Simulation summary

We ran MACE-MPA-0 (machine-learned potential) on FePtCuNi2 in Pm (Pm-ordered, unlike-pair fraction 43%) and found that its ΔE relative to the Pm ordered structure (47% unlike pairs) is -6.386 meV per atom.

We ran r2SCAN+rVV10 on C22H12S4 in P-1 (remark: doubtful: the cell isn't fully relaxed) and found that its calculated energy band gap is 1.64 eV.